* Sc3InAl2N6 (space group Pmmm): LAK calculated bandgap energy 1.5 eV
* HfZrIn (space group P4/nmm), -1.2% biaxial strain in the (110) plane: PET-OMat-S (machine-learned potential) lowest zone-center optical phonon frequency (negative if imaginary) 62.11 cm⁻¹
* Hf3SSe3Te2 (space group P3m1): r2SCAN+rVV10 DOS within ~0.2 eV of EF 0.154 states/eV per atom
* TiTaNb2Mo4 (space group R-3m): PET-MAD-S 1.6 (machine-learned potential) lowest zone-center optical phonon frequency (negative if imaginary) 110.9 cm⁻¹
* GeSeTe (space group C2/m): N12 DOS within ~0.2 eV of EF 0.378 states/eV per atom
* Mo2Ru3Al2Rh (space group Amm2): PET-OMat-S (machine-learned potential) average volume per atom 14 A^3/atom
* Sr2ZrTiO6 (space group C2/m), +1.6% biaxial strain in (001), no Poisson relaxation: r²SCAN static k value 161
* cobalt aluminide (CoAl) (space group P213): PBEsol (remark: without LO-TO splitting) ω_max(Γ) 418 cm⁻¹